Relaxed structures from a DFT study of these cases:
- tricarbonyl(cycloheptatriene)molybdenum adsorbed on a full inhibitor layer of bis(dimethylamino)dimethylsilane (bound by SiMe2(NMe2)2 → SiC4H12N* + C2H6N*; 1.1 per nm²) on bare TiN(100)
- the reaction [C2H6N]* + Mo(cht)(CO)3 → [C2H6N]Mo(cht)(CO)2* + CO (Mo(cht)(CO)3 = tricarbonyl(cycloheptatriene)molybdenum) at a full inhibitor layer of bis(dimethylamino)dimethylsilane (bound by SiMe2(NMe2)2 → SiC4H12N* + C2H6N*; 1.1 per nm²) on bare TiN(100)
- the reaction Mo(cht)(CO)3 → Mo(cht)(CO)2* + CO* (Mo(cht)(CO)3 = tricarbonyl(cycloheptatriene)molybdenum) at a full inhibitor layer of bis(dimethylamino)dimethylsilane (bound by SiMe2(NMe2)2 → SiC4H12N* + C2H6N*; 1.1 per nm²) on bare TiN(100)
- the reaction Mo(cht)(CO)3 → C10H7MoO3* + H* (by C-H scission, on the surface's metal atoms; Mo(cht)(CO)3 = tricarbonyl(cycloheptatriene)molybdenum) at a full inhibitor layer of bis(dimethylamino)dimethylsilane (bound by SiMe2(NMe2)2 → SiC4H12N* + C2H6N*; 1.1 per nm²) on bare TiN(100)
- tricarbonyl(cycloheptatriene)molybdenum adsorbed on a full inhibitor layer of bis(dimethylamino)dimethylsilane (bound by SiMe2(NMe2)2 → SiC4H12N* + C2H6N*; 1.1 per nm²), less one molecule per cell, on bare TiN(100)
- the reaction Mo(cht)(CO)3 → Mo(cht)(CO)2* + CO* (and then CO leaves to the gas; Mo(cht)(CO)3 = tricarbonyl(cycloheptatriene)molybdenum) at a full inhibitor layer of bis(dimethylamino)dimethylsilane (bound by SiMe2(NMe2)2 → SiC4H12N* + C2H6N*; 1.1 per nm²), less one molecule per cell, on bare TiN(100)
- the reaction Mo(cht)(CO)3 → C10H7MoO3* + H* (by C-H scission, on the surface's metal atoms; Mo(cht)(CO)3 = tricarbonyl(cycloheptatriene)molybdenum) at a full inhibitor layer of bis(dimethylamino)dimethylsilane (bound by SiMe2(NMe2)2 → SiC4H12N* + C2H6N*; 1.1 per nm²), less one molecule per cell, on bare TiN(100)
- the reaction [C2H6N]* + Mo(cht)(CO)3 → [C2H6N]Mo(cht)(CO)2* + CO (Mo(cht)(CO)3 = tricarbonyl(cycloheptatriene)molybdenum) at a full inhibitor layer of bis(dimethylamino)dimethylsilane (bound by SiMe2(NMe2)2 → SiC4H12N* + C2H6N*; 1.1 per nm²), less one molecule per cell, on bare TiN(100)

They can include metastable forms and reference structures, such as a clean host or a free molecule. Learned potentials proposed many of the starting structures, and made any amorphous part.

A slab (C22H44MoN84O3Si2Ti80), relaxed in r2SCAN+rVV10 with the first 80 atoms held:
236
Lattice="13.3585 0 0 0 13.3585 0 0 0 30" pbc="T T F"
N 0 0 6
N 6.679 0 6
Ti 4.676 0.668 6
Ti 11.355 0.668 6
N 2.672 1.336 6
N 9.351 1.336 6
Ti 0.668 2.004 6
Ti 7.347 2.004 6
N 5.343 2.672 6
N 12.023 2.672 6
Ti 3.34 3.34 6
Ti 10.019 3.34 6
N 1.336 4.008 6
N 8.015 4.008 6
Ti 6.011 4.676 6
Ti 12.691 4.676 6
N 4.008 5.343 6
N 10.687 5.343 6
Ti 2.004 6.011 6
Ti 8.683 6.011 6
N 0 6.679 6
N 6.679 6.679 6
Ti 4.676 7.347 6
Ti 11.355 7.347 6
N 2.672 8.015 6
N 9.351 8.015 6
Ti 0.668 8.683 6
Ti 7.347 8.683 6
N 5.343 9.351 6
N 12.023 9.351 6
Ti 3.34 10.019 6
Ti 10.019 10.019 6
N 1.336 10.687 6
N 8.015 10.687 6
Ti 6.011 11.355 6
Ti 12.691 11.355 6
N 4.008 12.023 6
N 10.687 12.023 6
Ti 2.004 12.691 6
Ti 8.683 12.691 6
Ti 0 0 8.112
Ti 6.679 0 8.112
N 4.676 0.668 8.112
N 11.355 0.668 8.112
Ti 2.672 1.336 8.112
Ti 9.351 1.336 8.112
N 0.668 2.004 8.112
N 7.347 2.004 8.112
Ti 5.343 2.672 8.112
Ti 12.023 2.672 8.112
N 3.34 3.34 8.112
N 10.019 3.34 8.112
Ti 1.336 4.008 8.112
Ti 8.015 4.008 8.112
N 6.011 4.676 8.112
N 12.691 4.676 8.112
Ti 4.008 5.343 8.112
Ti 10.687 5.343 8.112
N 2.004 6.011 8.112
N 8.683 6.011 8.112
Ti 0 6.679 8.112
Ti 6.679 6.679 8.112
N 4.676 7.347 8.112
N 11.355 7.347 8.112
Ti 2.672 8.015 8.112
Ti 9.351 8.015 8.112
N 0.668 8.683 8.112
N 7.347 8.683 8.112
Ti 5.343 9.351 8.112
Ti 12.023 9.351 8.112
N 3.34 10.019 8.112
N 10.019 10.019 8.112
Ti 1.336 10.687 8.112
Ti 8.015 10.687 8.112
N 6.011 11.355 8.112
N 12.691 11.355 8.112
Ti 4.008 12.023 8.112
Ti 10.687 12.023 8.112
N 2.004 12.691 8.112
N 8.683 12.691 8.112
Ti 11.384 0.652 10.198
N 2.677 1.333 10.241
N 9.359 1.338 10.233
Ti 0.664 1.969 10.213
Ti 7.328 1.993 10.222
N 5.341 2.669 10.234
N 12.026 2.671 10.23
Ti 3.358 3.361 10.212
Ti 10.028 3.356 10.223
N 1.332 4.003 10.239
N 8.007 4.01 10.231
Ti 5.974 4.682 10.221
Ti 12.672 4.697 10.23
N 4.006 5.35 10.224
N 10.688 5.343 10.232
Ti 2.029 6.009 10.223
Ti 8.713 6.016 10.225
N 0.012 6.684 10.233
N 6.681 6.68 10.237
Ti 4.666 7.347 10.209
Ti 11.354 7.331 10.247
N 2.67 8.022 10.239
N 9.342 8.019 10.237
Ti 0.666 8.696 10.235
Ti 7.314 8.698 10.218
N 12.028 9.358 10.24
Ti 3.37 10.021 10.237
Ti 10.029 10.01 10.222
N 8.016 10.687 10.236
Ti 6.002 11.353 10.235
Ti 12.714 11.382 10.218
N 4.001 12.025 10.246
N 10.683 12.023 10.234
Ti 1.978 12.676 10.231
Ti 8.658 12.699 10.224
N 6.676 13.355 10.237
N 0.003 -0.001 10.252
Ti 4.691 0.657 10.26
N 5.34 9.35 10.252
N 1.345 10.681 10.269
Ti 2.584 1.361 12.215
Ti 9.365 1.368 12.215
Ti 12.045 2.661 12.215
Ti 5.358 2.769 12.233
Ti 1.343 4.014 12.218
Ti 8.014 4.007 12.209
Ti 0.093 6.658 12.238
Ti 6.667 6.651 12.22
Ti 2.688 8.037 12.242
Ti 9.276 8.053 12.225
Ti 12.044 9.431 12.22
Ti 8.016 10.685 12.223
Ti 10.661 12.037 12.224
N 11.33 0.676 12.307
N 3.331 3.328 12.339
Ti 10.64 5.233 12.31
N 4.674 7.327 12.288
N 6.015 11.358 12.346
Ti 3.985 11.931 12.253
N 2.014 12.705 12.347
Ti 6.806 13.35 12.312
N 0.668 2.013 12.353
N 7.348 2.017 12.357
N 10.017 3.319 12.394
N 6.024 4.681 12.367
N 12.702 4.675 12.363
Ti 3.977 5.355 12.437
N 2.004 6.018 12.375
N 8.675 6.018 12.359
N 0.66 8.677 12.355
N 7.351 8.681 12.377
N 3.346 10.013 12.35
N 10.021 10.021 12.377
Ti 1.319 10.682 12.362
N 12.675 11.356 12.355
N 8.708 12.693 12.388
N 4.673 0.686 12.607
N 11.357 7.36 12.645
Ti 5.369 9.319 12.564
Ti 13.341 13.341 12.553
H 3.991 5.272 14.201
Si 4.895 0.542 14.341
Si 11.383 7.08 14.367
N 13.139 0.1 14.485
H 0.55 6.537 14.546
N 5.227 9.048 14.495
N 6.606 0.069 14.611
N 10.701 5.438 14.632
H 3.128 8.847 14.57
O 1.266 10.596 14.571
H 3.924 11.541 14.614
H 11.705 11.929 14.63
H 5.074 3.049 14.839
H 12.562 4.449 14.832
H 9.298 8.412 14.837
H 6.188 11.357 14.843
H 1.276 1.518 14.905
H 7.319 2.052 14.854
H 8.694 6.094 14.859
H 4.043 7.339 14.911
C 4.03 8.433 15.043
H 7.259 9.251 14.989
C 3.827 12.555 15.036
H 2.77 12.824 15.019
H 8.537 0.78 15.061
H 11.132 3.431 15.073
H 8.95 4.356 15.072
C 13.118 7.097 15.07
H 7.891 11.825 15.066
C 12.017 12.845 15.149
H 11.146 0.169 15.207
C 4.571 2.152 15.224
H 3.504 2.391 15.208
H 0.118 8.122 15.195
C 6.849 12.119 15.248
C 0.332 1.147 15.311
C 7.49 1.055 15.252
C 11.562 4.423 15.256
C 9.375 5.35 15.264
C 10.304 8.308 15.264
C 6.358 8.751 15.349
H 10.761 9.301 15.263
H 13.01 2.015 15.388
H 6.571 7.664 15.382
C 1.308 10.66 15.761
H 13.079 6.648 16.066
H 3.922 8.643 16.111
H 4.115 12.422 16.082
H 12.281 12.542 16.171
H 0.519 0.794 16.329
H 7.342 1.067 16.338
H 4.863 2.046 16.273
H 11.627 4.564 16.342
H 10.178 8.011 16.309
H 6.697 12.172 16.333
H 9.446 5.478 16.351
H 6.172 9.074 16.38
C 3.356 10.522 17.649
H 1.21 7.591 17.711
O 4.524 10.517 17.683
Mo 1.422 10.701 17.697
O 2.359 0.31 17.841
C 1.934 12.586 17.755
H 11.785 11.624 18.127
H 12.095 7.364 18.164
C 0.682 8.407 18.195
C 12.559 8.351 18.153
H 10.727 9.369 18.326
C 11.811 9.444 18.251
C 12.406 10.786 18.425
C 1.353 8.986 19.283
C 13.294 11.056 19.48
H 2.315 8.58 19.584
C 0.962 10.187 19.946
H 13.298 12.052 19.914
H 1.582 10.535 20.761

A slab (C12H36N84Si2Ti80), relaxed in r2SCAN+rVV10 with the first 80 atoms held:
214
Lattice="13.3585 0 0 0 13.3585 0 0 0 25" pbc="T T F"
N 0 0 6
N 6.679 0 6
Ti 4.676 0.668 6
Ti 11.355 0.668 6
N 2.672 1.336 6
N 9.351 1.336 6
Ti 0.668 2.004 6
Ti 7.347 2.004 6
N 5.343 2.672 6
N 12.023 2.672 6
Ti 3.34 3.34 6
Ti 10.019 3.34 6
N 1.336 4.008 6
N 8.015 4.008 6
Ti 6.011 4.676 6
Ti 12.691 4.676 6
N 4.008 5.343 6
N 10.687 5.343 6
Ti 2.004 6.011 6
Ti 8.683 6.011 6
N 0 6.679 6
N 6.679 6.679 6
Ti 4.676 7.347 6
Ti 11.355 7.347 6
N 2.672 8.015 6
N 9.351 8.015 6
Ti 0.668 8.683 6
Ti 7.347 8.683 6
N 5.343 9.351 6
N 12.023 9.351 6
Ti 3.34 10.019 6
Ti 10.019 10.019 6
N 1.336 10.687 6
N 8.015 10.687 6
Ti 6.011 11.355 6
Ti 12.691 11.355 6
N 4.008 12.023 6
N 10.687 12.023 6
Ti 2.004 12.691 6
Ti 8.683 12.691 6
Ti 0 0 8.112
Ti 6.679 0 8.112
N 4.676 0.668 8.112
N 11.355 0.668 8.112
Ti 2.672 1.336 8.112
Ti 9.351 1.336 8.112
N 0.668 2.004 8.112
N 7.347 2.004 8.112
Ti 5.343 2.672 8.112
Ti 12.023 2.672 8.112
N 3.34 3.34 8.112
N 10.019 3.34 8.112
Ti 1.336 4.008 8.112
Ti 8.015 4.008 8.112
N 6.011 4.676 8.112
N 12.691 4.676 8.112
Ti 4.008 5.343 8.112
Ti 10.687 5.343 8.112
N 2.004 6.011 8.112
N 8.683 6.011 8.112
Ti 0 6.679 8.112
Ti 6.679 6.679 8.112
N 4.676 7.347 8.112
N 11.355 7.347 8.112
Ti 2.672 8.015 8.112
Ti 9.351 8.015 8.112
N 0.668 8.683 8.112
N 7.347 8.683 8.112
Ti 5.343 9.351 8.112
Ti 12.023 9.351 8.112
N 3.34 10.019 8.112
N 10.019 10.019 8.112
Ti 1.336 10.687 8.112
Ti 8.015 10.687 8.112
N 6.011 11.355 8.112
N 12.691 11.355 8.112
Ti 4.008 12.023 8.112
Ti 10.687 12.023 8.112
N 2.004 12.691 8.112
N 8.683 12.691 8.112
Ti 4.694 0.658 10.219
Ti 11.385 0.653 10.204
N 2.677 1.333 10.239
N 9.359 1.338 10.236
Ti 0.659 1.971 10.216
Ti 7.329 1.989 10.225
N 5.341 2.668 10.234
N 12.022 2.672 10.234
Ti 3.345 3.33 10.216
Ti 10.022 3.356 10.227
N 1.331 4.001 10.237
N 8.013 4.008 10.231
Ti 6.006 4.672 10.218
Ti 12.672 4.696 10.234
N 10.688 5.344 10.237
N 4.007 5.351 10.236
Ti 2.002 6.018 10.223
Ti 8.712 6.018 10.229
N 0.001 6.681 10.232
N 6.681 6.679 10.237
Ti 11.356 7.332 10.212
Ti 4.678 7.372 10.201
N 2.671 8.021 10.231
N 9.345 8.019 10.238
Ti 0.658 8.678 10.225
Ti 7.317 8.695 10.225
N 12.025 9.357 10.24
Ti 3.378 10.016 10.226
Ti 10.027 10.008 10.222
N 1.343 10.685 10.239
N 8.017 10.687 10.236
Ti 6.006 11.352 10.232
Ti 12.697 11.386 10.21
N 4.003 12.026 10.24
N 10.68 12.024 10.235
Ti 1.984 12.704 10.219
Ti 8.662 12.699 10.227
N 6.678 13.353 10.239
N 0.002 -0.001 10.255
N 5.345 9.354 10.256
Ti 2.586 1.369 12.222
Ti 9.363 1.367 12.218
Ti 12.05 2.656 12.22
Ti 5.359 2.765 12.23
Ti 1.342 4.012 12.214
Ti 8.008 4.008 12.214
Ti 3.982 5.349 12.222
Ti 0.102 6.657 12.238
Ti 6.669 6.655 12.222
Ti 2.683 8.038 12.225
Ti 9.272 8.054 12.226
Ti 12.048 9.432 12.22
Ti 1.328 10.69 12.219
Ti 8.016 10.684 12.223
Ti 3.981 11.93 12.234
Ti 10.664 12.035 12.225
N 11.34 0.672 12.331
Ti 10.641 5.23 12.312
N 4.671 7.324 12.319
N 6.011 11.362 12.349
N 2.015 12.693 12.349
Ti 6.803 13.344 12.31
N 0.668 2.012 12.366
N 7.344 2.013 12.368
N 3.335 3.337 12.385
N 10.018 3.32 12.399
N 6.005 4.683 12.398
N 12.7 4.677 12.372
N 2.015 6.017 12.398
N 8.678 6.019 12.371
N 0.667 8.691 12.383
N 7.351 8.678 12.386
N 3.332 10.021 12.363
N 10.022 10.019 12.387
N 12.684 11.347 12.368
N 8.706 12.693 12.392
Ti 5.362 9.328 12.517
Ti 13.349 13.326 12.539
N 4.657 0.677 12.685
N 11.363 7.369 12.704
Si 4.896 0.504 14.394
Si 11.369 7.072 14.406
N 13.239 0.008 14.524
N 5.223 9.153 14.521
N 6.614 0.047 14.648
H 3.127 9.077 14.644
N 10.718 5.418 14.663
H 0.507 6.523 14.679
H 4.042 11.493 14.715
H 11.683 11.971 14.693
H 1.458 1.348 14.848
H 12.595 4.458 14.842
H 6.238 11.326 14.849
H 7.334 2.028 14.858
H 5.144 2.966 14.925
H 8.698 6.023 14.868
H 9.263 8.332 14.981
H 7.273 9.199 14.951
H 7.936 11.821 15.042
H 2.781 12.703 15.039
H 8.548 0.759 15.07
H 11.187 3.411 15.072
H 8.992 4.294 15.087
H 3.944 7.544 15.067
C 4.014 8.651 15.126
C 3.849 12.494 15.132
C 13.089 7.132 15.161
H 0.097 8.162 15.169
C 12.092 12.844 15.218
H 11.278 0.232 15.316
C 0.56 0.974 15.346
C 7.504 1.036 15.269
C 4.588 2.106 15.319
H 3.531 2.379 15.281
C 11.596 4.409 15.27
C 9.392 5.298 15.284
H 6.509 7.637 15.288
C 6.353 8.739 15.313
H 10.704 9.289 15.282
C 6.894 12.095 15.252
C 10.293 8.278 15.35
H 13.292 1.86 15.571
H 13.038 6.78 16.197
H 3.95 8.911 16.196
H 4.09 12.401 16.196
H 12.346 12.512 16.238
H 0.864 0.548 16.317
H 6.775 12.13 16.344
H 7.368 1.063 16.358
H 4.873 1.996 16.37
H 11.66 4.535 16.359
H 9.448 5.428 16.373
H 10.237 8 16.408
H 6.229 9.008 16.375

A slab (C22H44MoN84O3Si2Ti80), relaxed in r2SCAN+rVV10 with the first 80 atoms held:
236
Lattice="13.3585 0 0 0 13.3585 0 0 0 30" pbc="T T F"
N 0 0 6
N 6.679 0 6
Ti 4.676 0.668 6
Ti 11.355 0.668 6
N 2.672 1.336 6
N 9.351 1.336 6
Ti 0.668 2.004 6
Ti 7.347 2.004 6
N 5.343 2.672 6
N 12.023 2.672 6
Ti 3.34 3.34 6
Ti 10.019 3.34 6
N 1.336 4.008 6
N 8.015 4.008 6
Ti 6.011 4.676 6
Ti 12.691 4.676 6
N 4.008 5.343 6
N 10.687 5.343 6
Ti 2.004 6.011 6
Ti 8.683 6.011 6
N 0 6.679 6
N 6.679 6.679 6
Ti 4.676 7.347 6
Ti 11.355 7.347 6
N 2.672 8.015 6
N 9.351 8.015 6
Ti 0.668 8.683 6
Ti 7.347 8.683 6
N 5.343 9.351 6
N 12.023 9.351 6
Ti 3.34 10.019 6
Ti 10.019 10.019 6
N 1.336 10.687 6
N 8.015 10.687 6
Ti 6.011 11.355 6
Ti 12.691 11.355 6
N 4.008 12.023 6
N 10.687 12.023 6
Ti 2.004 12.691 6
Ti 8.683 12.691 6
Ti 0 0 8.112
Ti 6.679 0 8.112
N 4.676 0.668 8.112
N 11.355 0.668 8.112
Ti 2.672 1.336 8.112
Ti 9.351 1.336 8.112
N 0.668 2.004 8.112
N 7.347 2.004 8.112
Ti 5.343 2.672 8.112
Ti 12.023 2.672 8.112
N 3.34 3.34 8.112
N 10.019 3.34 8.112
Ti 1.336 4.008 8.112
Ti 8.015 4.008 8.112
N 6.011 4.676 8.112
N 12.691 4.676 8.112
Ti 4.008 5.343 8.112
Ti 10.687 5.343 8.112
N 2.004 6.011 8.112
N 8.683 6.011 8.112
Ti 0 6.679 8.112
Ti 6.679 6.679 8.112
N 4.676 7.347 8.112
N 11.355 7.347 8.112
Ti 2.672 8.015 8.112
Ti 9.351 8.015 8.112
N 0.668 8.683 8.112
N 7.347 8.683 8.112
Ti 5.343 9.351 8.112
Ti 12.023 9.351 8.112
N 3.34 10.019 8.112
N 10.019 10.019 8.112
Ti 1.336 10.687 8.112
Ti 8.015 10.687 8.112
N 6.011 11.355 8.112
N 12.691 11.355 8.112
Ti 4.008 12.023 8.112
Ti 10.687 12.023 8.112
N 2.004 12.691 8.112
N 8.683 12.691 8.112
N 6.668 0 10.231
Ti 4.674 0.665 10.161
Ti 11.372 0.66 10.189
N 9.355 1.343 10.213
Ti 0.685 1.974 10.243
Ti 7.325 1.991 10.215
N 12.031 2.672 10.231
Ti 10.029 3.364 10.221
N 1.333 4.001 10.25
N 8.004 4.01 10.231
Ti 5.97 4.677 10.237
Ti 12.669 4.693 10.238
N 4.007 5.342 10.217
N 10.688 5.35 10.245
Ti 2.035 6.001 10.242
Ti 8.709 6.014 10.224
N 0.011 6.681 10.235
N 6.678 6.675 10.239
Ti 4.671 7.35 10.22
Ti 11.352 7.335 10.203
N 2.674 8.019 10.239
N 9.342 8.02 10.234
Ti 0.667 8.692 10.224
Ti 7.309 8.694 10.215
N 12.027 9.353 10.233
Ti 3.374 10.022 10.235
Ti 10.029 10.014 10.216
N 8.015 10.685 10.226
Ti 6.004 11.358 10.228
Ti 12.711 11.37 10.229
N 10.686 12.023 10.216
Ti 8.664 12.696 10.21
N 0.002 -0.001 10.272
N 2.681 1.327 10.266
N 5.337 2.663 10.256
Ti 3.349 3.335 10.255
N 5.343 9.353 10.252
N 1.35 10.688 10.251
N 4.007 12.033 10.259
Ti 1.995 12.695 10.256
Ti 9.365 1.373 12.185
Ti 12.042 2.671 12.223
Ti 1.328 3.998 12.232
Ti 8.008 4.009 12.208
Ti 0.097 6.652 12.235
Ti 6.667 6.656 12.223
Ti 2.694 8.045 12.228
Ti 9.274 8.059 12.211
Ti 12.05 9.442 12.211
Ti 8.019 10.686 12.209
Ti 10.652 12.021 12.215
N 11.332 0.673 12.26
Ti 2.579 1.36 12.343
N 7.353 2.014 12.346
Ti 5.363 2.735 12.26
Ti 10.633 5.242 12.326
N 4.679 7.349 12.313
Ti 1.336 10.686 12.309
N 6.026 11.366 12.335
Ti 3.999 11.949 12.261
N 8.711 12.695 12.341
Ti 6.817 13.348 12.294
N 0.642 2.003 12.382
N 3.33 3.303 12.374
N 10.014 3.328 12.398
N 6.03 4.662 12.384
N 12.69 4.684 12.395
Ti 3.972 5.334 12.363
N 1.983 6.03 12.367
N 8.674 6.021 12.357
N 0.666 8.679 12.353
N 7.354 8.678 12.374
N 3.36 10.024 12.358
N 10.018 10.019 12.379
N 12.674 11.352 12.372
N 2.009 12.687 12.378
Ti 13.286 13.331 12.381
Ti 5.384 9.327 12.549
N 11.358 7.395 12.683
N 4.726 0.656 12.864
H 10.468 12.769 14.295
H 11.133 1.692 14.358
Si 11.441 7.161 14.39
Si 5.165 0.486 14.543
C 3.715 5.218 14.475
N 5.354 9.172 14.536
O 1.412 10.627 14.519
N 6.92 0.034 14.596
O 2.344 1.367 14.591
H 0.544 6.382 14.602
N 10.64 5.592 14.7
H 3.255 9.155 14.684
H 8.884 0.761 14.807
H 7.636 2.018 14.801
H 8.691 6.42 14.832
H 6.618 11.302 14.764
H 11.634 11.49 14.795
H 8.316 11.838 14.826
N 12.405 0.079 14.856
H 7.421 9.077 14.88
H 4.544 11.448 14.862
H 12.742 2.138 14.997
H 5.564 2.932 14.996
H 12.39 4.444 14.959
C 11.302 12.511 14.988
C 7.866 1.012 15.137
C 11.92 1.421 15.084
C 13.192 7.073 15.076
H 0.288 8.067 15.06
H 9.565 8.721 15.069
C 7.288 12.075 15.131
H 8.791 4.69 15.153
C 4.137 8.82 15.234
C 1.671 0.681 15.274
C 9.301 5.65 15.3
C 6.48 8.781 15.346
H 11.15 9.429 15.327
C 1.14 11.515 15.265
H 10.873 3.636 15.386
C 11.415 4.581 15.424
H 4.064 7.734 15.403
C 10.585 8.494 15.39
C 4.372 12.393 15.397
C 5.082 2.091 15.513
H 6.517 7.683 15.504
O 3.427 5.086 15.58
H 3.305 12.493 15.573
H 4.06 2.397 15.719
H 10.82 12.529 15.981
H 11.461 1.571 16.075
H 13.133 6.745 16.12
H 7.873 0.991 16.236
H 4.087 9.299 16.227
H 7.264 12.068 16.23
H 9.356 5.842 16.38
H 10.546 8.202 16.445
H 6.435 9.234 16.351
H 4.852 12.255 16.373
Mo 0.585 12.915 16.386
H 5.608 1.977 16.466
H 11.553 4.851 16.481
H 3.118 0.326 17.807
H 11.323 0.462 17.894
H 12.845 2.246 17.931
C 2.082 0.093 18.032
H 2.596 11.374 18.022
C 12.353 0.215 18.134
C 13.24 1.265 18.173
H 11.732 11.526 18.213
C 1.794 12.086 18.187
C 12.601 12.171 18.237
H 0.457 10.442 18.266
C 0.495 11.526 18.287
H 1.781 2.151 18.491
C 1.289 1.201 18.7
H 1.295 1.073 19.792

A slab (C21H44MoN84O2Si2Ti80), relaxed in r2SCAN+rVV10 with the first 80 atoms held:
234
Lattice="13.3585 0 0 0 13.3585 0 0 0 30" pbc="T T F"
N 0 0 6
N 6.679 0 6
Ti 4.676 0.668 6
Ti 11.355 0.668 6
N 2.672 1.336 6
N 9.351 1.336 6
Ti 0.668 2.004 6
Ti 7.347 2.004 6
N 5.343 2.672 6
N 12.023 2.672 6
Ti 3.34 3.34 6
Ti 10.019 3.34 6
N 1.336 4.008 6
N 8.015 4.008 6
Ti 6.011 4.676 6
Ti 12.691 4.676 6
N 4.008 5.343 6
N 10.687 5.343 6
Ti 2.004 6.011 6
Ti 8.683 6.011 6
N 0 6.679 6
N 6.679 6.679 6
Ti 4.676 7.347 6
Ti 11.355 7.347 6
N 2.672 8.015 6
N 9.351 8.015 6
Ti 0.668 8.683 6
Ti 7.347 8.683 6
N 5.343 9.351 6
N 12.023 9.351 6
Ti 3.34 10.019 6
Ti 10.019 10.019 6
N 1.336 10.687 6
N 8.015 10.687 6
Ti 6.011 11.355 6
Ti 12.691 11.355 6
N 4.008 12.023 6
N 10.687 12.023 6
Ti 2.004 12.691 6
Ti 8.683 12.691 6
Ti 0 0 8.112
Ti 6.679 0 8.112
N 4.676 0.668 8.112
N 11.355 0.668 8.112
Ti 2.672 1.336 8.112
Ti 9.351 1.336 8.112
N 0.668 2.004 8.112
N 7.347 2.004 8.112
Ti 5.343 2.672 8.112
Ti 12.023 2.672 8.112
N 3.34 3.34 8.112
N 10.019 3.34 8.112
Ti 1.336 4.008 8.112
Ti 8.015 4.008 8.112
N 6.011 4.676 8.112
N 12.691 4.676 8.112
Ti 4.008 5.343 8.112
Ti 10.687 5.343 8.112
N 2.004 6.011 8.112
N 8.683 6.011 8.112
Ti 0 6.679 8.112
Ti 6.679 6.679 8.112
N 4.676 7.347 8.112
N 11.355 7.347 8.112
Ti 2.672 8.015 8.112
Ti 9.351 8.015 8.112
N 0.668 8.683 8.112
N 7.347 8.683 8.112
Ti 5.343 9.351 8.112
Ti 12.023 9.351 8.112
N 3.34 10.019 8.112
N 10.019 10.019 8.112
Ti 1.336 10.687 8.112
Ti 8.015 10.687 8.112
N 6.011 11.355 8.112
N 12.691 11.355 8.112
Ti 4.008 12.023 8.112
Ti 10.687 12.023 8.112
N 2.004 12.691 8.112
N 8.683 12.691 8.112
Ti 4.677 0.665 10.166
Ti 11.372 0.66 10.189
N 9.354 1.343 10.215
Ti 0.683 1.977 10.246
Ti 7.324 1.99 10.218
N 5.337 2.662 10.249
N 12.028 2.673 10.231
Ti 3.34 3.303 10.23
Ti 10.023 3.366 10.225
N 1.333 4 10.242
N 8.01 4.008 10.229
Ti 6.001 4.667 10.22
Ti 12.67 4.691 10.24
N 4.005 5.343 10.24
N 10.688 5.349 10.245
Ti 2.001 6.013 10.223
Ti 8.71 6.016 10.223
N 0.004 6.683 10.234
N 6.679 6.676 10.233
Ti 11.359 7.333 10.216
Ti 4.681 7.378 10.197
N 2.674 8.02 10.232
N 9.346 8.019 10.233
Ti 0.668 8.691 10.225
Ti 7.317 8.694 10.216
N 12.027 9.353 10.233
Ti 3.367 10.023 10.233
Ti 10.028 10.014 10.215
N 8.015 10.686 10.228
Ti 6.002 11.354 10.23
Ti 12.711 11.369 10.229
N 10.686 12.023 10.216
Ti 8.664 12.696 10.211
N 6.668 13.356 10.231
N 0.001 -0.001 10.274
N 2.68 1.323 10.269
N 5.343 9.357 10.255
N 1.349 10.692 10.251
N 4.006 12.032 10.26
Ti 1.996 12.703 10.262
Ti 9.364 1.372 12.187
Ti 12.045 2.672 12.224
Ti 1.341 4.006 12.224
Ti 8.005 4.009 12.21
Ti 3.984 5.344 12.224
Ti 0.105 6.649 12.238
Ti 6.668 6.652 12.216
Ti 2.693 8.037 12.222
Ti 9.272 8.058 12.212
Ti 12.052 9.443 12.211
Ti 8.018 10.686 12.211
Ti 10.651 12.022 12.215
N 11.331 0.674 12.261
Ti 2.575 1.359 12.346
N 7.35 2.015 12.347
Ti 5.355 2.746 12.254
Ti 10.634 5.243 12.326
N 4.673 7.322 12.318
Ti 1.339 10.686 12.309
N 6.024 11.362 12.343
Ti 3.999 11.946 12.261
N 8.71 12.696 12.344
Ti 6.817 13.349 12.294
N 0.642 2.006 12.383
N 3.338 3.338 12.39
N 10.013 3.328 12.399
N 6.004 4.673 12.399
N 12.695 4.684 12.396
N 2.018 6.016 12.392
N 8.674 6.022 12.36
N 0.668 8.677 12.355
N 7.353 8.676 12.373
N 3.358 10.021 12.352
N 10.019 10.018 12.378
N 12.674 11.352 12.372
N 2.008 12.69 12.382
Ti 13.284 13.331 12.381
Ti 5.378 9.327 12.527
N 11.361 7.392 12.677
N 4.721 0.657 12.851
H 10.456 12.768 14.289
H 11.12 1.686 14.368
Si 11.422 7.165 14.385
Si 5.154 0.499 14.531
N 5.302 9.131 14.521
O 1.433 10.624 14.523
N 6.907 0.042 14.6
O 2.33 1.35 14.593
H 0.53 6.428 14.625
H 3.206 9.04 14.641
N 10.646 5.584 14.699
H 8.874 0.753 14.832
H 7.639 2.021 14.795
H 8.682 6.373 14.834
H 6.594 11.311 14.774
H 11.619 11.483 14.783
H 8.294 11.838 14.831
N 12.391 0.071 14.861
H 5.598 2.943 14.944
H 12.414 4.46 14.946
H 7.363 9.118 14.909
H 4.515 11.463 14.886
H 12.73 2.129 15.004
H 9.496 8.674 15.036
C 11.287 12.504 14.982
C 7.855 1.016 15.146
C 11.907 1.413 15.094
C 13.166 7.113 15.092
H 0.249 8.112 15.067
C 4.093 8.656 15.149
C 7.268 12.081 15.138
H 8.818 4.643 15.153
H 4.045 7.548 15.164
C 1.657 0.669 15.284
C 9.307 5.615 15.301
C 6.43 8.728 15.319
H 11.055 9.433 15.305
C 1.14 11.51 15.264
H 10.911 3.633 15.385
C 11.441 4.585 15.418
H 6.532 7.622 15.372
C 10.52 8.481 15.368
C 4.36 12.419 15.409
C 5.07 2.132 15.462
H 4.045 2.465 15.61
H 3.297 12.527 15.599
H 10.799 12.513 15.973
H 11.451 1.563 16.086
H 13.103 6.793 16.138
H 7.845 1.006 16.245
H 4.02 8.989 16.199
H 7.245 12.077 16.238
H 5.55 2.033 16.441
H 9.361 5.805 16.381
H 10.476 8.192 16.424
H 6.339 9.078 16.361
H 4.853 12.291 16.38
Mo 0.569 12.898 16.388
H 11.581 4.858 16.474
H 3.083 0.291 17.855
H 11.29 0.407 17.883
H 12.802 2.196 17.997
H 2.571 11.333 18.02
C 2.047 0.048 18.067
C 12.317 0.158 18.136
C 13.198 1.21 18.218
H 0.431 10.387 18.234
H 11.703 11.465 18.163
C 1.763 12.038 18.185
C 12.571 12.112 18.211
C 0.466 11.471 18.265
H 1.733 2.092 18.58
C 1.242 1.134 18.756
H 1.235 0.978 19.844
